Calculated properties

When BaIrPtO6 [P312] (+1% biaxial strain in the (0001) plane, other dimensions held) is calculated with MACE-MPA-0 (machine-learned potential), the ΔE vs. the undeformed cell is 2.303 meV per atom and the ⟨σ∥⟩ (tension positive) is 2.282 GPa.
When AgTlMnTe2 [No. 22] (at 0.5 GPa) is calculated with PBEsol+DMFT, the largest paramagnetic-state d-shell local moment at long times is 4.777 μB and the maximum instantaneous local moment of a d shell is 4.801 μB.
We ran HSE06 on La4PdO8 [No. 65] and found that its mean atomic volume is 14 Å³ per atom.
We ran rVV10 on C6Br4O6Ru2 [No. 12] (remark: doubtful) and found that its harmonic mean of the directional hole effective masses is 5.435 m_0.